First-principles data

| Crystal | Symmetry | Case | Functional | Remark | Highest-frequency Γ mode without LO–TO splitting [1/cm] |
|---|---|---|---|---|---|
| In2AlPAs2 | Cm | - | PBEsol | without LO-TO splitting | 407 |
| cubic zirconium trialuminide | - | under 3 GPa | vdW-DF3-opt1 | without LO-TO splitting | 339 |
| HOF | P212121 | at 1 GPa | r²SCAN+D3(BJ) | without LO-TO splitting | 3408 |
| Ca2Co4B4ON | #65 | uniaxial [100] strain of +1.2% | CHGNet 0.3.0 (machine-learned potential) | without LO-TO splitting | 1108 |
| NbMoCuAl3 | R3m | - | r2SCAN | without LO-TO splitting | 564 |
| Ti-Mg compound TiMg2 | #191 | - | BEEF-vdW | without LO-TO splitting | 307 |
| magnesium zinc selenide MgZn3Se4 | #6 | - | MACE-MPA-0 (machine-learned potential) | without LO-TO splitting | 274 |
| BaInGeH | #156 | using the SrInGeH cell parameters | SevenNet-0 (machine-learned potential) | without LO-TO splitting | 821 |
| barium gold magnesium silicide BaAuMg2Si | #107 | - | PBEsol | without LO-TO splitting | 284 |
| FeSi-type RuSi | P213 | -1.5% uniaxial strain along [001] | PBEsol | without LO-TO splitting | 451 |
| BaNiSn3 | I4mm | - | PBEsol | without LO-TO splitting | 205 |
| disilicon carbide (Si2C) | #119 | - | PBEsol | without LO-TO splitting | 738 |
| niobium molybdenum selenide NbMo3Se8 | #187 | - | rVV10 | without LO-TO splitting | 323 |
| hafnium titanium selenide Hf3TiSe8 | #12 | - | r2SCAN | without LO-TO splitting | 248 |
| potassium hexafluorotantalate (KTaF6) | #225 | using the RbTaF6 cell parameters | PBEsol | without LO-TO splitting | 672 |
| Cd2Mg2SSe3 | #156 | - | LDA | without LO-TO splitting | 359 |